When a random alloy of YNb₀.₆₅Ta₀.₃₅O₄ (space group No. 15) is calculated with DFT-r2SCAN, the mean nearest-neighbor Nb–O bond distance is 1.89 Å and the mean nearest-neighbor Ta–O bond distance is 1.90 Å.
When a random alloy of SrSi0.875Ge0.125O3 (space group C2/c) is calculated with DFT-r2SCAN, the mean nearest-neighbor Si–O bond distance is 1.63 Å and the mean nearest-neighbor Ge–O bond distance is 1.75 Å.